First-principles data

When the initial uptake of (2,4-dimethylpentadienyl)(ethylcyclopentadienyl)ruthenium after the inhibitor butanethiol (100 Pa; a layer with a one-molecule gap in each cell wherever it stays) on bare TiN(100) versus amorphous Si3N4 with 4.3 NH2 and 4.3 NH per nm² (precursor at 10 Pa) is calculated with transition-state theory on r2SCAN+rVV10 (no better than guessing on published processes) (remark: this method missed its lab check on sticking probabilities; first steps on ideal surfaces, not a film's selectivity; one patch of a glass that a learned potential made; the limits are for a further step that takes 1 s or no time; the slab has a lower form; this approach missed its lab check on selectivity; uptake on Si3N4 may be too low; uptake on TiN(100) may be too low), the lower bound on log₁₀(r_TiN(100)/r_Si3N4) at 150 °C is -67.1, the lower bound on log₁₀(r_TiN(100)/r_Si3N4) at 250 °C is -47.9, the lower bound on log₁₀(r_TiN(100)/r_Si3N4) at 350 °C is -41.2, the upper limit of log10 of the uptake rate on TiN(100) over that on Si3N4 at 150 °C is -50.8, the upper limit of log10 of the uptake rate on TiN(100) over that on Si3N4 at 250 °C is -41.0 and the upper limit of log10 of the uptake rate on TiN(100) over that on Si3N4 at 350 °C is -35.5.